1. gaseous AlMe2(SiMe3)⁺, doublet, cation of: dimethyl(trimethylsilyl)aluminium: ωB97X-D3(BJ) energy of zero-point vibrations 4.972 eV
2. SiO2 on Si(001) under 1.5% biaxial compression, O atom (bonded to 2 Si at 1.61 Å with an angle of 142°; 5.8 Å into the amorphous SiO2 from the interface) in a stack: PBEsol ΔSCF on HSE06 geometries (remark: atoms' shifts narrowly missed their lab check; one small model of the interface) O 1s CLS vs. mean BE inside a-SiO2 -0.05 eV, ΔE_B(O 1s, initial state) relative to the amorphous SiO2 interior mean -0.05 eV, O 1s final-state shift vs. the mean BE inside the a-SiO2 layer 0.00 eV
3. amorphous InGaZnO4 (cooled at 270 K/ps), H atom (of a hydroxyl; nearest O at 0.967 and 2.45 Å; its O has Ga at 1.94 Å (which has 5 O), Zn at 2.05 Å (5 O)) at interstitial H (charge -1; as a hydroxyl; nearest metals Zn at 2.4 Å, Ga at 2.4 Å, Ga at 2.8 Å, Ga at 3.4 Å and Ga at 3.6 Å): HSE06 on r2SCAN geometries (remark: such values missed their lab check, which had only other elements; a learned potential made the glass; metals trap two of the electrons, and in HSE06 such forms are almost never as stable as charge +1; includes a lasting rearrangement of the glass) ²H quadrupole coupling constant C_Q 0.300 MHz, quadrupole asymmetry parameter η 0.05
4. CuH⁻ production from (CuH)2(g) by electron attachment with loss of neutral CuH: CCSD(T)//ωB97X-D3(BJ) (remark: not checked against measurements) reaction threshold energy from thermochemistry at 0 K 0.98 eV
5. otherwise H-terminated Si(001)-(2×1) with rebonded SB steps, reaction SiH3CH3(g) → SiH2CH3* + H* (dissociative adsorption) at the two atoms of the upper terrace's last dimer (bare Si and bare Si), 4.73 nm² simulation cell: transition-state theory on r2SCAN+rVV10 (remark: this method missed its lab check on barriers) decadic logarithm of the rate per available site in 1/s, from the gas phase over the barrier, at 1 Torr and 400 °C 2.3, decadic logarithm of the rate per available site in 1/s, from the gas phase over the barrier, at 1 Torr and 600 °C 2.2, decadic logarithm of the rate per available site in 1/s, from the gas phase over the barrier, at 1 Torr and 800 °C 2.2, decadic logarithm of the rate per available site in 1/s, from the gas phase over the barrier, at 1 Torr and 1000 °C 2.2, log10 k_ads→TS (k in s⁻¹) at 400 °C 10.7, log10 k_ads→TS (k in s⁻¹) at 600 °C 11.0
6. gas-phase ligand exchange between WCl6 and SiH(CH3)3 to form WHCl5 and SiCl(CH3)3: transition-state theory with Eckart tunneling on ωB97M-V//ωB97X-D3(BJ) (remark: not checked against measurements; part of the path wasn't followed, so the barrier may be higher) log10 k at 100 °C (high-pressure limit, k in cm³ molecule⁻¹ s⁻¹) -21.0, log10 k at 200 °C (high-pressure limit, k in cm³ molecule⁻¹ s⁻¹) -19.6, log10 k at 300 °C (high-pressure limit, k in cm³ molecule⁻¹ s⁻¹) -18.6, log10 k at 400 °C (high-pressure limit, k in cm³ molecule⁻¹ s⁻¹) -18.0
7. the reaction TiCl4(g) + 4/3 Si3H8(g) → TiSi2(s) + 2 SiCl2(g) + 16/3 H2(g): CCSD(T) with measured sublimation enthalpies and rev-vdW-DF2's formation energy of the solid ΔH(298 K) of reaction 1.56 eV
8. Ni_Mo in MoSi2(110) (tetragonal, Mo/Si termination, site depth 4.6 Å): rev-vdW-DF2 (remark: this method missed its lab check on pure metals) substitutional incorporation energy of Ni from its ferromagnetic elemental solid, with the displaced Mo placed in solid Mo 2.10 eV